Computed values

At the HSE06 on r2SCAN+rVV10 geometries level, the orthorhombic antipolar polymorph of Hf₀.₅Zr₀.₅O₂ with Pbca symmetry (epitaxially strained to the (101) plane of the polar phase at 0% biaxial strain, in its own lowest-energy orientation, single Hf₁₆Zr₁₆O₆₄ SQS) (remark: not checked against measurements) shows a theoretical band-gap energy of 5.64 eV. According to HSE, polar orthorhombic (Pca21) HfO₂ with Pr on 18.8% of the cation sites and compensating vacancies on 4.69% of the O sites (σ = 0, single SQS configuration, Hf₂₆Pr₆O₆₁) (remark: not checked against measurements; the polar phase is strongly distorted; 4f levels left out) has a theoretical band-gap energy (counting any defect levels) of 5.19 eV. According to HSE06 on r2SCAN+rVV10 geometries, 8-formula-unit perovskite CaTiO₃ cell containing 2 K substituted for Ca and 1 vacant O site (most stable configuration found, stress-free, Pm symmetry) (remark: not checked against measurements) has a theoretical band-gap energy of 3.89 eV. According to HSE06 on r2SCAN+rVV10 geometries, Zn-doped rock-salt CaO (2 Zn replacing Ca in 16 formula units) (one quasi-random cell, stress-free, space group Fmm2) (remark: not checked against measurements) has a theoretical band-gap energy of 5.27 eV. According to r²SCAN, monoclinic (P21/c) ZrO2 with Tb on 12.5% of the cation sites and compensating vacancies on 3.12% of the O sites (stress-free, one quasi-random Zr28Tb4O62 cell) (remark: not checked against measurements; 4f levels left out) has a theoretical band-gap energy (counting any defect levels) of 4.03 eV. At the DFT-LDA level, non-polar orthorhombic (Pbcn) HfO2 with Mg on 3.12% of the cation sites and Nb on 6.25% of the cation sites (stress-free, one quasi-random Hf29Nb2MgO64 cell) (remark: not checked against measurements) shows a theoretical band-gap energy (counting any defect levels) of 3.62 eV. According to HSE06 on r2SCAN+rVV10 geometries, polar orthorhombic (Pca21) HfO2 with In on 6.25% of the cation sites and compensating vacancies on 1.56% of the O sites (clamped to the polar phase's (111) plane at +2% biaxial strain, in its own lowest orientation, one quasi-random Hf30In2O63 cell) (remark: not checked against measurements) has a theoretical band-gap energy (counting any defect levels) of 5.11 eV. According to HSE06 on r2SCAN+rVV10 geometries, wurtzite GaN alloyed with Be and Ti at 12.5% and 12.5% of the cation sites, respectively (zero external stress, single Ga₃₆Be₆Ti₆N₄₈ SQS cell, concerted ferroelectric switching via layered hexagonal geometry) has a theoretical band-gap energy (at the transition state) of 2.44 eV. At the HSE06 on r2SCAN+rVV10 geometries level, Al-W co-doped m-HfO₂ (P21/c), 12.5 cat% Al and 6.25 cat% W (σ = 0, single SQS configuration, Hf₂₆Al₄W₂O₆₄) (remark: not checked against measurements) shows a theoretical band-gap energy (counting any defect levels) of 3.91 eV. At the HSE06 on r2SCAN+rVV10 geometries level, rock-salt MgO with 1 Ti for Mg and 2 Li for Mg in 16 formula units (lowest arrangement found, stress-free, space group I4/mmm) (remark: not checked against measurements) shows a theoretical band-gap energy of 4.88 eV. According to HSE06 on r2SCAN+rVV10 geometries, layered hexagonal AlN co-doped with 8.33 cat% Ga and 8.33 cat% La, held flat (σ = 0, single SQS configuration, Al₄₀Ga₄La₄N₄₈) (remark: this method missed its lab check) has a theoretical band-gap energy (counting any defect levels) of 3.48 eV. At the HSE level, tetragonal (P42/nmc) HfO2 with Mg on 6.25% of the cation sites and Mo on 6.25% of the cation sites (stress-free, one quasi-random Hf28Mg2Mo2O64 cell) (remark: not checked against measurements; the tetragonal cell is distorted, and is tetragonal only on average) shows a theoretical band-gap energy (counting any defect levels) of 3.84 eV. According to r2SCAN+rVV10, tetragonal (P42/nmc) Hf0.75Zr0.25O2 with Si on 3.12% of the cation sites (stress-free, one quasi-random Hf23Zr8SiO64 cell) (remark: not checked against measurements; the tetragonal cell is distorted, and is tetragonal only on average) has a theoretical band-gap energy (counting any defect levels) of 4.63 eV. According to r2SCAN+rVV10, a bilayer of MoSiGeN4 (N-Si-N-Mo-N-Ge-N from the bottom) on WSi2N4 in AbBcBbA CaAbAaC stacking (stacking written from the bottom layer up, anion sites capitalized, lattice mismatch fully accommodated by strain) (remark: not checked against measurements) has a theoretical band-gap energy of 1.57 eV. At the HSE06 on r2SCAN+rVV10 geometries level, a one-layer AgSbP₂Se₆ sheet adopting the CuInP₂S₆ structure (relaxed from a polar start, dipole down) (remark: not checked against measurements; it has no polar well) shows a theoretical band-gap energy of 2.05 eV. At the HSE06 on r2SCAN+rVV10 geometries level, wurtzite AlN alloyed with Zn and Sn at 25% and 25% of the cation sites, respectively (zero external stress, single Al₂₄Zn₁₂Sn₁₂N₄₈ SQS cell, concerted ferroelectric switching via layered hexagonal geometry) shows a theoretical band-gap energy (at the transition state) of 1.43 eV.